Simulation summary

Crystal & Space group & Case & Functional & Result \\
\hline
K$_{2}$TiRuC$_{6}$ & Fm$\bar{3}$m & at the lattice parameters of K$_{2}$TiRuO$_{6}$ & BLYP & average DOS within approximately ±0.2 eV of the Fermi level 0.463 states/eV per atom \\
HfCoGe$_{2}$ & P4/nmm & biaxially strained by +4.5% in the (110) plane & DFT-r2SCAN & average DOS within approximately ±0.2 eV of the Fermi level 0.456 states/eV per atom; E$_{strain}$ 54.37 meV atom⁻¹; mean biaxial stress (tension positive) 11.33 GPa \\
Ba$_{2}$Pt & R$\bar{3}$m & - & LAK & average DOS within approximately ±0.2 eV of the Fermi level 0.514 states/eV per atom; average electron speed at the Fermi level 4.368 10⁵ m/s \\
ordered Mn$_{2}$Ga$_{0.5}$Al$_{0.5}$ & Cmmm & biaxially strained by -3.6% in the (001) plane & DFT-r2SCAN & average DOS within approximately ±0.2 eV of the Fermi level 0.926 states/eV per atom; E$_{strain}$ 47.45 meV atom⁻¹; mean biaxial stress (tension positive) -20.30 GPa \\
La3ZnIn2 & P4/mmm & - & PBEsol+SOC & average DOS within approximately ±0.2 eV of the Fermi level 0.870 states/eV per atom \\
Pb$_{3}$Se$_{4}$ & C2/m & - & rVV10 & average DOS within approximately ±0.2 eV of the Fermi level 0.556 states/eV per atom \\
Ti$_{2}$CuAg$_{3}$ & P$\bar{6}$m2 & biaxially strained by +1.5% in the (11$\bar{2}$0) plane & DFT-r2SCAN & average DOS within approximately ±0.2 eV of the Fermi level 0.719 states/eV per atom; E$_{strain}$ 4.280 meV atom⁻¹; mean biaxial stress (tension positive) 2.739 GPa \\
MgScZr$_{2}$N & P4/mmm & at the lattice parameters of MgScTi$_{2}$N & DFT-HSE06 & average DOS within approximately ±0.2 eV of the Fermi level 0.304 states/eV per atom \\